compound & functional & remark & W···Br separation in the product after cleavage of this bond [Å] & W–Br Mayer bond order in the product (broken bond) & interatomic distance R(W-Si) of the newly created bond in the product [Å] & product Mayer bond order for the newly created W–Si bond & interatomic distance R(Si-Br) of the newly created bond in the product [Å] & product Mayer bond order for the newly created Si–Br bond \\
\hline
WBr5 + SiF2 → W(SiBrF2)Br4 (insertion, gas phase) & ωB97X-D3(BJ) & an atom bridges the metal and another atom in the product & 2.90 & 0.34 & 2.47 & 0.91 & 2.24 & 1.02 \\